## bare a-InGaZnO₄, O atom (bonded to Ru, and to In of the surface) of intact adsorbed RuO4, coverage 0.86 × 10¹⁴ cm⁻²
PBEsol ΔSCF on r2SCAN+rVV10 geometries results
remark: not checked against measurements; one small patch, and a learned potential made the glass; less sure, as electrons probably drifted into a level that the hole pulls down
core-level O 1s binding-energy shift (relative to O bonded to Ru in gaseous RuO4): -3.02 eV